Calculations on a chlorine-for-oxygen substitution in ferroelectric LiTaO3 with HSE06 hybrid DFT yield a nearest-neighbour Cl–Li distance, charge state +1 of 2.19 Å, an off-centre displacement of the Cl atom at charge +1 of 0.37 Å, a nearest-neighbour Cl–Li distance, charge state 0 of 2.19 Å and an off-centre displacement of the Cl atom at charge 0 of 0.39 Å.